Calculated properties

formula, symmetry, theory, result
Ti3MoC3, Cmcm, r2SCAN meta-GGA, r2SCAN electron-phonon resistivity at room temperature in the lowest-resistivity direction 31.23 micro-ohm cm
Pr2NiAs2, P63/mmc, r2SCAN meta-GGA, r2SCAN electron-phonon resistivity at room temperature in the lowest-resistivity direction 47.45 micro-ohm cm
hexagonal NbBeB, "P63/mmc, no. 194", r2SCAN meta-GGA, "r2SCAN electron-phonon resistivity at room temperature in the lowest-resistivity direction 11.62 micro-ohm cm; resistivity anisotropy ρ_max/ρ_min (r2SCAN) 1.00; ρph(77 K) from Ziman's resistivity formula 0.79 micro-ohm cm; r2SCAN relative temperature coefficient of the electron-phonon resistivity, d(ln ρ)/dT, at room temperature 0.482 % per K; Drude momentum relaxation time at room temperature calculated with r²SCAN 49.1 fs; Drude plasma frequency calculated with r2SCAN 2.93 eV"
monoclinic Hf8C3N2, "C2/m, no. 12", r2SCAN meta-GGA, r2SCAN electron-phonon resistivity at room temperature in the lowest-resistivity direction 31.71 micro-ohm cm
Tm2Au2Sn, P42/mnm, r2SCAN meta-GGA, "r2SCAN electron-phonon resistivity at room temperature in the lowest-resistivity direction 28.06 micro-ohm cm; resistivity anisotropy ρ_max/ρ_min (r2SCAN) 1.61; phonon contribution to the resistivity at 77 K (Ziman formula, r2SCAN meta-GGA) 8.41 micro-ohm cm; r2SCAN relative temperature coefficient of the electron-phonon resistivity, d(ln ρ)/dT, at room temperature 0.340 % per K; Drude momentum relaxation time at room temperature calculated with r²SCAN 12.0 fs; Drude plasma frequency calculated with r2SCAN 3.30 eV"
cubic ScMgCuAu, "F-43m, no. 216", r2SCAN meta-GGA, "r2SCAN electron-phonon resistivity at room temperature in the lowest-resistivity direction 14.88 micro-ohm cm; resistivity anisotropy ρ_max/ρ_min (r2SCAN) 1.00; phonon contribution to the resistivity at 77 K (Ziman formula, r2SCAN meta-GGA) 3.01 micro-ohm cm; r2SCAN relative temperature coefficient of the electron-phonon resistivity, d(ln ρ)/dT, at room temperature 0.349 % per K; Drude momentum relaxation time at room temperature calculated with r²SCAN 9.3 fs; Drude plasma frequency calculated with r2SCAN 5.93 eV"
tetragonal Hf2GeSiTe2, "P-4m2, no. 115", r2SCAN meta-GGA, "r2SCAN electron-phonon resistivity at room temperature in the lowest-resistivity direction 11.60 micro-ohm cm; resistivity anisotropy ρ_max/ρ_min (r2SCAN) 17.50; phonon contribution to the resistivity at 77 K (Ziman formula, r2SCAN meta-GGA) 2.18 micro-ohm cm; r2SCAN relative temperature coefficient of the electron-phonon resistivity, d(ln ρ)/dT, at room temperature 0.381 % per K; Drude momentum relaxation time at room temperature calculated with r²SCAN 22.1 fs; Drude plasma frequency calculated with r2SCAN 3.61 eV"
orthorhombic Lu3GaSe2, "Immm, no. 71", r2SCAN meta-GGA, "r2SCAN electron-phonon resistivity at room temperature in the lowest-resistivity direction 19.80 micro-ohm cm; resistivity anisotropy ρ_max/ρ_min (r2SCAN) 1.65; phonon contribution to the resistivity at 77 K (Ziman formula, r2SCAN meta-GGA) 4.18 micro-ohm cm; r2SCAN relative temperature coefficient of the electron-phonon resistivity, d(ln ρ)/dT, at room temperature 0.355 % per K; τ_Drude(300 K) 23.4 fs; Drude plasma frequency calculated with r2SCAN 2.95 eV"
rhombohedral Bi3Po2Te2, "R-3m, no. 166", r2SCAN meta-GGA, "r2SCAN electron-phonon resistivity at room temperature in the lowest-resistivity direction 61.70 micro-ohm cm; resistivity anisotropy ρ_max/ρ_min (r2SCAN) 1.93; phonon contribution to the resistivity at 77 K (Ziman formula, r2SCAN meta-GGA) 17.31 micro-ohm cm; r2SCAN relative temperature coefficient of the electron-phonon resistivity, d(ln ρ)/dT, at room temperature 0.338 % per K; Drude momentum relaxation time at room temperature calculated with r²SCAN 4.1 fs; Drude plasma frequency calculated with r2SCAN 4.01 eV"
tetragonal Tb2MgGe2H, "P4/mbm, no. 127", r2SCAN meta-GGA, "r2SCAN electron-phonon resistivity at room temperature in the lowest-resistivity direction 27.76 micro-ohm cm; resistivity anisotropy ρ_max/ρ_min (r2SCAN) 3.00; phonon contribution to the resistivity at 77 K (Ziman formula, r2SCAN meta-GGA) 8.23 micro-ohm cm; r2SCAN relative temperature coefficient of the electron-phonon resistivity, d(ln ρ)/dT, at room temperature 0.378 % per K; Drude momentum relaxation time at room temperature calculated with r²SCAN 12.5 fs; Drude plasma frequency calculated with r2SCAN 2.80 eV"
Au4Be3, I4/mmm, r2SCAN meta-GGA, "r2SCAN electron-phonon resistivity at room temperature in the lowest-resistivity direction 10.21 micro-ohm cm; resistivity anisotropy ρ_max/ρ_min (r2SCAN) 1.19; phonon contribution to the resistivity at 77 K (Ziman formula, r2SCAN meta-GGA) 2.02 micro-ohm cm; r2SCAN relative temperature coefficient of the electron-phonon resistivity, d(ln ρ)/dT, at room temperature 0.364 % per K; Drude momentum relaxation time at room temperature calculated with r²SCAN 6.5 fs; Drude plasma frequency calculated with r2SCAN 8.35 eV"
hexagonal Sc2PbN, "P63/mmc, no. 194", r2SCAN meta-GGA, "r2SCAN electron-phonon resistivity at room temperature in the lowest-resistivity direction 13.77 micro-ohm cm; resistivity anisotropy ρ_max/ρ_min (r2SCAN) 4.96; phonon contribution to the resistivity at 77 K (Ziman formula, r2SCAN meta-GGA) 1.76 micro-ohm cm; r2SCAN relative temperature coefficient of the electron-phonon resistivity, d(ln ρ)/dT, at room temperature 0.415 % per K; Drude momentum relaxation time at room temperature calculated with r²SCAN 17.0 fs; Drude plasma frequency calculated with r2SCAN 3.91 eV"